Computed values

hexagonal KCuSe(11-20) slab (space group P6₃/mmc, #194), 6.2 Å thick | HSE12s | valence band maximum below the vacuum level: 4.99 eV
NiCuF6 (space group R-3), (11-20) surface, 7.3 Å film | vdW-DF-cx (remark: doubtful) | valence band maximum below the vacuum level: 8.77 eV
InGaSb2 (space group I-42d), (110) surface, 13.4 Å film | DFT (PBEsol) | valence band maximum below the vacuum level: 4.51 eV
Ga2Al2NP3 (space group Cm), (010) surface, 3.7 Å film | HISS | valence band maximum below the vacuum level: 6.70 eV
monoclinic SrBiO₂Br(010) slab (space group P2₁/m, #11), 8.5 Å thick | DFT-LDA | valence band maximum below the vacuum level: 5.98 eV
trigonal Pb₅SnS₄Se₂(10-10) slab (space group P-3m1, #164), 10.9 Å thick | MS2 | valence band maximum below the vacuum level: 4.80 eV
MoNCl3 (space group P-1), sheet, 1 layer | rVV10 | valence band maximum below the vacuum level: 7.77 eV
PbSnS₂, (10-10)-oriented slab, ~8 Å slab cut parallel to {211} of the cubic parent structure, with Hg occupying the outermost Pb sites | mBEEF | valence band maximum below the vacuum level: 4.84 eV